clean Mo(110), surface Mo atom (bonded to 10 Mo, and to Zn of the adsorbate; level with the adsorbate-free surface's top heavy atom; one of 3 alike) beside the adsorbed product of the step ZnEt2 → ZnEt* + Et*, adsorption density 0.89 nm⁻² by r²SCAN+rVV10 (remark: the product may have lower forms) => shortest Mo–Mo bond 2.63 Å, upper end of the Mo–Mo bond-length range 3.16 Å, r(Mo_surf–Zn_ads) 2.72 Å